Calculated properties

CoTi$_4$ (I4/m) / MACE-MPA-0 (machine-learned potential) / V/N 15.3 Å³ per atom
Al$_2$Tl$_2$P$_2$SbAs (Pmm2), 1/1 superlattice / MS1 (remark: doubtful: the gap is so narrow that the bands may be inverted) / orientationally averaged effective hole mass (harmonic average) 0.070 mₑ
W$_2$VSi$_3$C$_6$ (P3m1) / DFT (PBEsol) / E$_f$ 0.20 eV/atom
Ti$_6$O (P$\bar{3}$1m) / GAM / computed E$_{gap}$ 0.00 eV
InCuYTbC (Pmm2), 2/2 superlattice / DFT (PBEsol) / average bond length from Tb to its 2 closest atoms 2.450 angstrom
MgCaCs$_2$Sb$_2$ (P$\bar{4}$m2) / r2SCAN meta-GGA / conduction-band effective mass 0.22 mₑ
Ti3Ge (Cmcm) / DFT (PBEsol) / reflectance R at λ = 589 nm 55.43 % / refractive index at a wavelength of 589 nm 3.190 / optical constant k at λ = 589 nm 3.328 / refractive index at a wavelength of 193 nm 1.598 / optical constant k at λ = 193 nm 2.697
BiInMnZr$_6$ (P$\bar{6}$) / r2SCAN meta-GGA / V/N 21.9 Å³ per atom
LaNi2Pb (Pmma) / r2SCAN meta-GGA / calculated density 9.423 g/cm³ / average nearest-neighbor distance 2.603 angstrom / a-axis lattice constant 5.368 angstrom / cell length b 4.113 angstrom / unit-cell edge length c 7.399 angstrom / average bond length from Pb to its 4 closest atoms 2.712 angstrom
GaNiIrLi (F$\bar{4}$3m) / M11-L / computed E$_{gap}$ 0.00 eV
CaRu2Ni3 (P6/mmm) / SevenNet-0 (machine-learned potential) / G$_H$ 44.84 GPa / Hill Young's modulus E$_H$ 120.8 GPa / elastic constant C$_{11}$ 172.5 GPa / elastic constant C$_{12}$ 109.3 GPa / elastic constant C$_{13}$ 95.58 GPa / elastic constant C$_{33}$ 246.2 GPa
AuAg (Pbcm), 2/2 superlattice / r2SCAN meta-GGA (remark: doubtful: differences from other cells or methods may come from unequal k-meshes, smearings or other settings) / G$_H$ 27.86 GPa / Hill Young's modulus E$_H$ 77.79 GPa
MnCaO$_2$ (Pmmm), 3/3 superlattice / r2SCAN meta-GGA / V/N 12.4 Å³ per atom
TiHfI$_5$Br (Cm), 1/1 superlattice / DFT-LDA / near-Fermi-level density of states (DOS, window half-width ≈ 0.4 eV) 0.540 states/eV per atom
BaLaCuSe3 (P21/m) / r2SCAN meta-GGA / orientationally averaged effective hole mass (harmonic average) 1.358 mₑ
Co$_2$AsTe$_2$, ultrathin sheet, bilayer, 0° twist, Te atop Co / r²SCAN+D3(BJ) / a-axis lattice constant 3.596 angstrom / average nearest-neighbor distance 2.451 angstrom / out-of-plane distance between the outermost atoms 14.00 angstrom / center-to-center interlayer distance 8.698 angstrom
Sn$_2$Cd$_2$Ir (P4/nbm), 2/2 superlattice / DFT (PBEsol) / V/N 23.2 Å³ per atom
Mg2RuIrZn2 (Cm), 2 + 2 superlattice / DFT (PBEsol) / E$_f$ -0.11 eV/atom
CdSiAsP (P$\bar{4}$), 2/2 superlattice / r2SCAN meta-GGA / V/N 22.5 Å³ per atom
CoScB$_2$ (Amm2) / rVV10 (remark: doubtful: it includes the strain energy of another functional's geometry) / E$_f$ -0.27 eV/atom
SnPb$_3$O (Pm$\bar{3}$m) / mTASK / near-Fermi-level density of states (DOS, window half-width ≈ 0.4 eV) 0.235 states/eV per atom
triiron carbide (P6$_3$22) / DFT (PBEsol) / near-Fermi-level density of states (DOS, window half-width ≈ 0.4 eV) 0.833 states/eV per atom / spin polarization near the Fermi level -28.57 % / maximum site-projected spin moment 1.856 μB
ZnMgSr$_2$P$_2$F$_2$ (P2$_1$/m), 2/2 superlattice / HSE06 hybrid DFT / average bond length from Mg to its 4 closest atoms 2.551 angstrom / average bond length from Zn to its 4 closest atoms 2.515 angstrom
MnNdGe (P4/nmm) / r²SCAN+SOC (remark: not the ground state) / magnetization M 2.44 μB/atom
CuCo$_2$Ru$_3$ (P3m1) / MACE-MPA-0 (machine-learned potential) / V/N 12.8 Å³ per atom
silver gallium diselenide (P$\bar{4}$m2) / DFT (PBEsol) / incompressibility 60 GPa [expt.: AgGaSe2 (chalcopyrite, I-42d): bulk modulus 65 GPa]
Mn$_2$SSe$_2$, ultrathin sheet / HSE12s / computed E$_{gap}$ 0.00 eV
Co$_3$MoNb$_4$ (P4/mmm) / DFT (PBEsol) / computed E$_{gap}$ 0.00 eV
Pd2NiPtSi2 (P-4m2), 1 + 1 superlattice / AM05 / near-Fermi-level density of states (DOS, window half-width ≈ 0.4 eV) 0.204 states/eV per atom
YLuBi2O8 (P-1), 2 + 2 superlattice / SevenNet-l3i5 (machine-learned potential) / E$_f$ -2.01 eV/atom
SrPdAu4 (P-6m2) / HSE06 hybrid DFT (remark: doubtful: it includes the strain energy of another functional's geometry) / E$_f$ -0.53 eV/atom
Eu$_2$HFCl$_2$ (P$\bar{4}$m2), 1/1 superlattice / DFT (PBEsol) / E$_f$ -2.39 eV/atom